Calculated properties

V2MoPd (P4/mmm, #123)
functional: r²SCAN
closest V–Mo contact distance: 2.60 Å
closest V–Pd contact distance: 2.71 Å

CuSnBr3 (C2/m)
functional: r²SCAN+rVV10
closest Cu–Br contact distance: 2.45 Å
closest Sn–Br contact distance: 2.84 Å

ordered IrGe0.5Si0.5 (P21/m, #11)
functional: r²SCAN
abs. cross section per particle volume (small sphere in water, 400–700 nm): 9.4 μm²/μm³
abs. cross section per particle volume (small sphere in water, 700–1350 nm): 8.0 μm²/μm³

La2Pd3Al9 (C2/c, #15)
functional: r²SCAN
electronic density of states at the Fermi level N(EF): 0.39 per eV per atom

La2Zn5Al3 (Ibam)
functional: r²SCAN
electronic density of states at the Fermi level N(EF): 0.32 per eV per atom

Zn4In2Ga5 (C2/m, #12)
functional: r²SCAN
product of resistivity and electron mean free path along the least favourable axis: 14.0 ×10⁻¹⁶ Ω m²

C17H13BrN4O2S (P-1, #2)
functional: r²SCAN+rVV10
energy offset between the first and second valence bands: 0.01 eV

Ce(IO3)2F2 (Pna21)
functional: r²SCAN
elastic stiffness C44: 22.2 GPa
elastic stiffness C55: 8.9 GPa
elastic stiffness C66: 10.0 GPa

YNi2Al2 (I4/mmm, #139)
functional: r²SCAN
ħω_p: 5.81 eV
RMS Fermi velocity: 5.65 ×10⁵ m/s
ρ0 × λ: 8.61 ×10⁻¹⁶ Ω m²
lowest Drude plasma frequency: 4.40 eV
maximum Drude plasma frequency: 6.40 eV
resistivity–mean free path product along the best axis: 6.97 ×10⁻¹⁶ Ω m²

PbInGaF6 (P312)
functional: r²SCAN
avg. Bader vol. (Pb): 23.7 Å3
avg. Bader vol. (In): 31.3 Å3
avg. Bader vol. (Ga): 6.6 Å3
avg. Bader vol. (F): 16.7 Å3

BaNb2F11 (Ibam, #72)
functional: r²SCAN
volume scaling exponent of the magnetic moment: 0.02
hydrostatic bulk modulus: 52.9 GPa

MoOF (P3m1)
functional: HSE06
calculated minimum direct energy gap: 3.06 eV

C17H17N3O2S (P21, #4)
functional: r²SCAN+rVV10
per-atom electron population of the occupied N(2p) states: 3.1
occupied N 2p band centre relative to the VBM: -4.67 eV
per-atom electron population of the occupied S(3p) states: 1.7
occupied S 3p band centre relative to the VBM: -6.97 eV

Na5MnI8 (Cmmm)
functional: r²SCAN+U+rVV10
effective electron mass in the a direction: 2.7 m₀
effective mass of electrons along the crystallographic c axis: 5.4 m₀
electron effective mass me* along the b direction: 24 m₀

Cu4OF6 (P1)
functional: HSE06
calculated minimum direct energy gap: 4.13 eV

LiAcOTe (P4/nmm)
functional: r²SCAN
closest Ac–O contact distance: 2.49 Å
closest Li–Te contact distance: 2.77 Å

CaAu2Zn3 (P6/mmm, #191)
functional: r²SCAN
abs. cross section per particle volume (small sphere in water, 400–700 nm): 28 μm²/μm³
abs. cross section per particle volume (small sphere in water, 700–1350 nm): 2.7 μm²/μm³

CsUBr5 (C2/c, #15)
functional: r²SCAN+U
heat of formation: -1.77 eV/atom

K2AgNbS4 (Fddd, #70)
functional: r²SCAN+rVV10
hole effective mass along a: 0.93 m₀
hole effective mass along [001]: 1.1 m₀
hole effective mass along b: 4.3 m₀

TiVWMo (F-43m)
functional: r²SCAN
abs. cross section per particle volume (small sphere in water, 400–700 nm): 11 μm²/μm³
abs. cross section per particle volume (small sphere in water, 700–1350 nm): 5.0 μm²/μm³

Pd4CuAg3 (I4/mmm, #139)
functional: r²SCAN
Cu quadrupolar coupling constant CQ (absolute value): 5.73 MHz
highest pure quadrupole resonance frequency of copper: 2.86 MHz

KCu4Sb2 (R-3m)
functional: r²SCAN
minimum Cu–Cu interatomic distance: 2.53 Å
closest Cu–Sb contact distance: 2.58 Å
closest K–Sb contact distance: 3.54 Å

Ca8IrIn2 (C2/m)
functional: r²SCAN
elastic stiffness C11: 43.5 GPa
elastic stiffness C12: 17.2 GPa
elastic stiffness C13: 22.8 GPa
elastic stiffness C22: 60.3 GPa
elastic stiffness C23: 20.7 GPa
elastic stiffness C33: 47.5 GPa

EuCu2Si2 (I4/mmm)
functional: r²SCAN
elastic stiffness C11: 195 GPa
elastic stiffness C12: 31.4 GPa
elastic stiffness C13: 70.4 GPa
elastic stiffness C33: 178 GPa
elastic stiffness C44: 80.7 GPa
elastic stiffness C66: 56.4 GPa